Simulation summary

Formula	Space group	observed	Theory	Result
TiLaSbO$_{6}$	P$\bar{3}$1c, No. 163	-	hybrid DFT (HSE06)	electronic permittivity 3.96; refractive index 1.99; birefringence 0.151; reflectance below the gap 0.110; electronic polarisability 14.5 Å³ per formula unit
VMg$_{3}$O$_{4}$	P2/c, No. 13	-	r²SCAN+U and HSE06	electronic permittivity 3.47; ionic permittivity 5.92; refractive index 1.86; birefringence 0.064; reflectance below the gap 0.091; electronic polarisability 8.18 Å³ per formula unit
Mg$_{4}$P$_{6}$ON$_{12}$	I$\bar{4}$3m, No. 217	-	hybrid DFT (HSE06)	electronic permittivity 3.54; refractive index 1.88; birefringence 0.000; reflectance below the gap 0.094; electronic polarisability 29.0 Å³ per formula unit
AlLaBaS$_{4}$	P2$_{1}$/m, No. 11	-	hybrid DFT (HSE06)	electronic permittivity 4.92; refractive index 2.22; birefringence 0.070; reflectance below the gap 0.143; electronic polarisability 24.3 Å³ per formula unit
Zn$_{3}$CaF$_{8}$	Cm, No. 8	-	DFT (r2SCAN)	electronic permittivity 2.24; ionic permittivity 5.47; refractive index 1.50; birefringence 0.006; reflectance below the gap 0.040; electronic polarisability 11.0 Å³ per formula unit
TaZnO$_{3}$	P$\bar{1}$, No. 2	-	DFT (r2SCAN)	electronic permittivity 5.41; ionic permittivity 21.5; refractive index 2.33; birefringence 0.331; reflectance below the gap 0.159; electronic polarisability 9.72 Å³ per formula unit
Mn$_{2}$Ca$_{3}$O$_{6}$	I4/mmm, No. 139	-	hybrid DFT (HSE06)	electronic permittivity 4.40; refractive index 2.10; birefringence 0.090; reflectance below the gap 0.125; electronic polarisability 16.9 Å³ per formula unit
Al$_{3}$FeSr$_{2}$O$_{8}$	P2$_{1}$, No. 4	-	hybrid DFT (HSE06)	electronic permittivity 2.89; refractive index 1.70; birefringence 0.023; reflectance below the gap 0.067; electronic polarisability 18.2 Å³ per formula unit
Ti$_{2}$ZrPb$_{3}$O$_{9}$	Cm, No. 8	-	hybrid DFT (HSE06)	electronic permittivity 5.55; refractive index 2.36; birefringence 0.053; reflectance below the gap 0.163; electronic polarisability 29.1 Å³ per formula unit
gamma-Y$_{2}$Si$_{2}$O$_{7}$	-	Y2Si2O7 (phase not stated): refractive index 1.731 (at 589 nm, least principal value)	DFT (r2SCAN)	electronic permittivity 3.09; ionic permittivity 6.09; refractive index 1.76; birefringence 0.055; reflectance below the gap 0.075; electronic polarisability 13.9 Å³ per formula unit
SnS$_{2}$O$_{6}$	P2$_{1}$/c, No. 14	-	hybrid DFT (HSE06)	electronic permittivity 2.93; refractive index 1.71; birefringence 0.112; reflectance below the gap 0.069; electronic polarisability 12.0 Å³ per formula unit
vacancy-ordered double perovskite WCs$_{2}$Cl$_{6}$	-	-	r²SCAN+U+rVV10 and HSE06	electronic permittivity 3.03; ionic permittivity 2.06; refractive index 1.74; birefringence 0.000; reflectance below the gap 0.073; electronic polarisability 25.6 Å³ per formula unit